crystal & symmetry & theory & remark & result \\
\hline
V$_{2}$SiO$_{4}$ & Pnma, no. 62 & DFT-r2SCAN & the magnetic order is undecided & magnetic moment 0.00 Bohr magnetons per atom \\
Bi$_{2}$MgTe$_{4}$ & C2/m, no. 12 & HSE06 with spin-orbit coupling & - & calculated bandgap 0.73 eV \\